According to PET-OMat-S (machine-learned potential), AuAlAsBr (Cc, #9) has a volume of 30 Å^3/atom. At the r2SCAN+D3(BJ)-ATM level, a Si-for-Ge substitution (Si_Ge) in Cr3Si-type V3Ge (on 1 of 8 sublattice sites) shows a ΔE_sub of -0.5 eV. At the PET-OMAD-S (machine-learned potential) level, Ta2WCN2 (Amm2, #38) shows a volume of 11 Å^3/atom. At the PBE level, GaAlNAs (R3m, #160) shows an a of 3.622 Å, a lattice parameter c of 18.10 Å, a ρ_calc of 4.498 g/cm^3, an average nearest-neighbour interatomic distance of 2.078 Å and an As–neighbour distance averaged over the 4 closest atoms of 2.396 Å. According to r2SCAN+rVV10, the (010) surface plane of TiAlAs (Fdd2, #43) (11.1 Å slab) has an E_vac − E_F of 3.9 eV. At the PBEsol level, a neutral Al vacancy in Al4Sb3P (P-42m) (under -1% of biaxial strain in the (001) plane, 32-atom cell, from the pure elements) shows a defect formation enthalpy ΔH_f of 2.5 eV. At the PBEsol+D3(BJ) level, corundum-type indium sesquioxide (R-3c, #167) shows a G_H of 60.80 GPa, an E_Hill of 161.9 GPa, a stiffness matrix element C11 of 277.8 GPa, a stiffness matrix element C12 of 151.9 GPa, a stiffness matrix element C13 of 108.1 GPa and a stiffness matrix element C33 of 192.2 GPa. In experiments on In2O3 (phase not stated), the Young's modulus is 160.03 GPa (film, 298 K, crystallised by plasma bombardment at -800 V bias, on glass, 30 nm indentation depth, nanoindentation). According to PBE, the (110) surface plane of zircon-type BNbO4 (4.4 Å slab) has an E_vac − E_VBM of 7.8 eV.